DFT results

Q: What does r²SCAN+SOC give for NbAuAl$_2$ (space group P4/mmm) (ε$_{biax}$ = +1% in the (100) plane)?
A: The calculated energy gap is 0.00 eV.

Task: estimate the DFT-PBEsol result for vacancy-ordered double perovskite Cs$_2$HfBr$_6$ (I4/m symmetry prior to optimization).
Answer: atomic volume 34.8 Å³ per atom